Calculated properties

Formula & Space group & Case & Functional & Remark & Result \\
\hline
gaseous NHBr & - & name: bromohydridonitrogen & ωB97M-V//ωB97X-D3(BJ) & not checked against measurements; a ground state's spin is unsure & adiabatic ionization energy 10.16 eV \\
SiO2 on the {0001} faces of 4H-SiC (structural model 4) & - & C atom (bonded to 1 O at 1.40 Å and 3 C at 1.63 to 1.67 Å; bonded to the added O; 0.9 Å into the 4H-SiC from the interface at the Si face (0001) of 4H-SiC) at a C dangling bond (backed by three C, a C on a Si site of the top layer) with added OH (charge 0; 0.2 Å into the amorphous SiO2 from the interface at the Si face (0001) of 4H-SiC) in a stack & HSE06 ΔSCF & atoms' shifts narrowly missed their lab check; one small model of the interface & core-level C 1s binding-energy shift (relative to the mean line inside the 4H-SiC without the defect) 4.27 eV \\
HfO2-covered Si(001) & - & O atom (bonded to 3 Hf at 1.96 to 2.19 Å; 2.2 Å into the amorphous HfO2 from the interface) in a stack & HSE06 ΔSCF & atoms' shifts narrowly missed their lab check; one small model of the interface & core-level O 1s binding-energy shift (relative to the mean line inside the amorphous HfO2) -0.28 eV \\
bare Ir(111) & - & C atom (bonded to 2 H, C and S) of intact adsorbed BuSH, coverage 0.98 per nm² & RPBE ΔSCF on r2SCAN+rVV10 geometries & its lab check passed, but had no case like this & core-level C 1s binding energy (from the Fermi level, calibrated to one measured line) 284.80 eV \\
free pair of neutral boron and iron atoms & - & lowest-energy electronic solution found & scalar-relativistic r2SCAN & - & highest occupied orbital energy (1.4 Å apart) -4.69 eV; highest occupied orbital energy (1.5 Å apart) -4.81 eV \\
amorphous In-Ga-Zn oxide (In:Ga:Zn = 5:1:3) & - & In atom (bonded to 5 O; 3.33 Å from the defect) at an O vacancy (charge +2; the missing O was bonded to 2 In and 2 Zn; nearest metals In at 2.4 Å, Zn at 2.5 Å, Zn at 2.5 Å, In at 2.7 Å and Zn at 3.0 Å) & r2SCAN & such values missed their lab check, which had only other elements; a learned potential made the glass & quadrupole coupling C_Q of ¹¹⁵In 245 MHz; field-gradient asymmetry η 0.71 \\
Co substituting for Al at the coincidence interface of RuAl(110) with Ti-terminated TiN(111) & - & 1 solute per 1.64 nm², 13:21 surface unit cell match, twist angle 11.3°, TiN strain 1.7% and -1.2% & RPBE & not checked against measurements; an idealized interface, with no sites tried inside the TiN & segregation energy from a substitutional site in bulk RuAl (negative if bound) (most stable site) -0.43 eV \\
Ru & P63/mmc, no. 194 & foreign Cu atom on the (0001) crystal face, unreconstructed vicinal (01-19) surface with alternating A and B steps, mean terrace width 10.5 Å, Cu adatom attached to the close-packed B step (triangular microfacet), one Cu per 8.1 Å of step length & PBEsol & converged only to about 0.04 eV & change in the work function from the clean surface's -0.02 eV \\
a-Al2O3 slab with 7.2 surface OH per nm² & - & reaction [C5H7O2]* + WCl5 → Cl* + [C5H7O2]WCl4 at a full inhibitor layer of acetylacetone (enol) (bound by Hacac + OH* → C5H7O2* + H2O; 3.6 per nm²), 1.11 nm² supercell, gas pressure 10 Pa & transition-state theory on HSE06-D3(BJ)//r2SCAN+rVV10 & not checked against measurements; from a constrained structure, not a true saddle; one patch of a glass that a learned potential made; the slab has a lower form; the true top may be higher; with estimated vibrations & log10 of the net rate per site in s⁻¹, ignoring competing reactions (250 °C) -24.8; log10 of the net rate per site in s⁻¹, ignoring competing reactions (400 °C) -19.4; log10 of the net rate per site in s⁻¹, ignoring competing reactions (550 °C) -16.0 \\
amorphous InGaZnO4 with a low mass density of 5.53 g cm⁻³ & - & Zn atom (bonded to 5 O; 3.80 Å from the defect) at an O vacancy holding one H (charge +1; as H on metal; the missing O was bonded to 1 Ga and 3 Zn; nearest metals Ga at 1.9 Å, Zn at 2.1 Å, Zn at 2.7 Å, Zn at 3.3 Å and Zn at 3.4 Å) & LAK on r2SCAN geometries & such values missed their lab check; a learned potential made the glass & quadrupole coupling C_Q of ⁶⁷Zn -27.8 MHz \\
Rh & Fm-3m, no. 225 & Mn solute substituting for Rh at the edge dislocation with Burgers vector 1/2⟨110⟩, Burgers vector b = 1/2⟨110⟩, ξ = ⟨112⟩, glide on (111), linear defect density of 1 per 9.3 Å & RPBE on PBEsol geometries & the same calculation in r2SCAN missed its lab check in other metals & binding energy to the dislocation (positive if they attract) 0.15 eV \\
OH-terminated β-Ga2O3(010) with 5.8 terminal OH/nm² plus 5.8 bridging OH/nm² & - & reaction O-H* + SnI4 → O-SnI3* + HI (first ligand exchange), 1.37 nm² supercell & rev-vdW-DF2//r2SCAN+rVV10 & not checked against measurements & adsorption energy before reaction (negative if bound) -1.10 eV; reaction energy (from the separated reactants to the separated products) 0.08 eV; reaction energy (from the separated reactants to the separated products, at the best site found) -0.21 eV; reaction energy (from the separated reactants to the adsorbed products, before desorption) -0.36 eV; desorption energy of the gaseous product 0.44 eV \\